Computed values

HSE06-D3(BJ)//r2SCAN+rVV10 run on amorphous SiO2 with 4.1×10¹⁴ OH/cm², tricarbonyl(1,3-cyclohexadiene)ruthenium adsorbed on a full inhibitor layer of bis(dimethylamino)dimethylsilane (bound by SiMe2(NMe2)2 + H* → SiC4H12N* + C2H7N; 2.1 per nm²), 1.45 nm² supercell (remark: not checked against measurements; one patch of a glass that a learned potential made; the slab has a lower form) finished: E_ads of the molecule (negative = bound) = -0.79 eV
r2SCAN+rVV10 run on a-Si3N4 with 4.3 NH2/nm² and 4.3 NH/nm², Mo(CO)6 adsorbed on a full inhibitor layer of HCOOH (bound by HCOOH + NH2* → CHO2* + NH3; 4.3 per nm²), 1.16 nm² supercell (remark: not checked against measurements; one patch of a glass that a learned potential made; the slab has a lower form) finished: E_ads of the molecule (negative = bound) = -0.56 eV
HSE06-D3(BJ)//r2SCAN+rVV10 run on amorphous Al2O3 with 7.2×10¹⁴ OH/cm², C6H6 adsorbed, 1.11 nm² supercell (remark: not checked against measurements; includes a surface proton's move; one patch of a glass that a learned potential made; the slab has a lower form) finished: E_ads of the molecule (negative = bound) = -0.81 eV
rev-vdW-DF2//r2SCAN+rVV10 run on TiN (100), bare, bis(ethylcyclopentadienyl)ruthenium adsorbed on a full inhibitor layer of CF3COOH (bound by CF3COOH → C2O2F3* + ½ H2; 5.6 per nm²), 1.78 nm² supercell (remark: not checked against measurements) finished: E_ads of the molecule (negative = bound) = -0.69 eV
optB88-vdW//r2SCAN+rVV10 run on bare ruthenium(0001), methoxo(methyl)bis(methylcyclopentadienyl)hafnium adsorbed on a full inhibitor layer of (dimethylamino)trimethylsilane (bound by SiMe3(NMe2) → SiC5H14N* + ½ H2; 1.9 per nm²), 1.57 nm² supercell (remark: not checked against measurements) finished: E_ads of the molecule (negative = bound) = -0.85 eV
RPBE//r2SCAN+rVV10 run on bare tungsten(110), bis(cyclopentadienyl)ruthenium adsorbed, 1.13 nm² supercell (remark: not checked against measurements; crowded by its periodic images; the adsorbed molecule has a nearly broken bond) finished: E_ads of the molecule (negative = bound) = -0.36 eV